Computed values

Crystal & Case & Theory & Remark & Result \\
\hline
N-on-O substitution close to the Al2O3/GaN(0001) heterointerface & 1.8 Å into the amorphous Al2O3 from interface 2, the N face, (000-1), of GaN against Al2O3, at a site bonded to 3 Al, Fermi level at the VBM of GaN, against N2 molecules and O2 molecules & HISS & one site in one model; includes a wider rearrangement of the stack; not checked against measurements & ΔHf (q = +3) 3.62 eV; ΔHf (q = +2) 3.45 eV \\
CHOH on N(CH3)2-precovered Mo(110) (4.5 N(CH3)2/nm²) & periodic surface cell of 1.12 square nanometres & RPBE//rev-vdW-DF2 & the same calculation in rev-vdW-DF2 missed its lab check on clean surfaces & E_form (ref. CH4(g), H2O(g), H2(g)) 2.29 eV \\
substitutional Si on an Hf site near the amorphous HfO2/amorphous InGaZn4O7 interface & 2.5 Å into the amorphous HfO2 from interface 1, at a site bonded to 7 O, Fermi level at the VBM of amorphous InGaZn4O7, against Si and hcp Hf & HSE & one site in one model; includes a wider rearrangement of the stack; not converged with the cell's size; a hybrid's energy for a metal is a doubtful reference; not checked against measurements & ΔHf (q = +2) -0.43 eV; ΔHf (q = +1) 1.46 eV; ΔHf (q = 0) 2.82 eV \\
interstitial H near the interface of SiO2 on GaN(1-100) & 5.3 Å into the GaN from interface 1, bonded to 1 N at charge +1, bonded to 3 Ga at charge -1, Fermi level at the VBM of GaN, against H2 molecules & HISS & one site in one model; not checked against measurements & ΔHf (q = 0) 3.12 eV; ΔHf (q = -1) 5.45 eV \\
H interstitial near the interface of fully strained Al0.5Ga0.5N on GaN(0001) & 2.4 Å into the Al0.5Ga0.5N from interface 1, the Ga face, (0001), of GaN against Al0.5Ga0.5N, bonded to 1 N at charge +1, bonded to 1 Al + 2 Ga at charge -1, Fermi level at the VBM of GaN, against H2 molecules & r²SCAN & one site in one model; not checked against measurements & ΔHf (q = +1) 0.05 eV; ΔHf (q = 0) 2.90 eV; ΔHf (q = -1) 4.24 eV \\
Zr(C2H4)Cp2Cl adsorbed on Al-terminated D023-ZrAl3(110) & - & optB88-vdW//rev-vdW-DF2 & the same calculation in rev-vdW-DF2 missed its lab check & energy of formation from Zr(s), CH4(g), HCl(g) and H2(g) 8.33 eV \\
SiClN(CH3)2/HfSi(210) (Si termination, lattice parameters b < c < a) & - & RPBE//rev-vdW-DF2 & the same calculation in rev-vdW-DF2 missed its lab check & formation energy relative to CH4(g), NH3(g), SiH4(g), HCl(g) and H2(g) 0.81 eV \\
interstitial H near the interface of SiO2 on Si0.5Ge0.5(001) strained to Si & 0.6 Å into the amorphous SiO2 from interface 1, bonded to 1 Si at charge +1, bonded to 1 Si at charge -1, Fermi level at the VBM of Si0.5Ge0.5, against H2 molecules & r²SCAN & one site in one model; includes a wider rearrangement of the stack; its rebonding leaves an atom further out short of a bond; not checked against measurements & ΔHf (q = 0) 0.26 eV; ΔHf (q = -1) 0.79 eV \\
Al(CH3)2 on CH3CH(CH3)O-covered, Al-terminated Al3Ti(110) (CH3CH(CH3)O coverage 3.6 nm⁻²) & periodic surface cell of 1.4 square nanometres & r²SCAN+rVV10//rev-vdW-DF2 & the same calculation in rev-vdW-DF2 missed its lab check on clean surfaces; the layer rearranges into a higher form than its reference, and a lower one may exist; an adsorbed state may be short-lived & formation energy, ΔE_form, using solid Al, CH4 gas and H2 gas as references 0.59 eV; change in E_ads with respect to the pristine surface (positive = less strongly bound) 0.09 eV \\
SiH3SiH2SiH2/NiSi(111) (Ni/Si termination, acac precoverage 1.9 × 10¹⁴ cm⁻²) & 1.54 nm² cell, acac: acetylacetonate & RPBE//rev-vdW-DF2 & the same calculation in rev-vdW-DF2 missed its lab check on clean surfaces & energy of formation from SiH4(g) and H2(g) 0.19 eV \\
O at an interstitial site in amorphous Ga-Zn oxide (Ga:Zn = 1:1 at. ratio) & site adopting a peroxide structure at charge 0, where one O sits 1.92 and 1.93 Å from two Ga and the other 2.04 and 2.13 Å from two Zn, electron chemical potential at the CBM, energies relative to ½O2 & HSE & a learned potential made the glass; not checked against measurements, and a related check on crystals missed; one site in one model; may include the glass's own relaxation & charged-state formation energy (q = 0) 1.18 eV \\
hydrogen at an interstitial site near the junction of orthorhombic-phase HfO2(100) and amorphous SiO2 & 6.1 Å into the orthorhombic HfO2 from interface 2, bonded to 1 O at charge +1, bonded to 2 Hf at charge -1, Fermi level at the VBM of orthorhombic HfO2, against H2 molecules & HISS & one site in one model; its depth differs with its charge; not checked against measurements & ΔHf (q = +1) -3.43 eV \\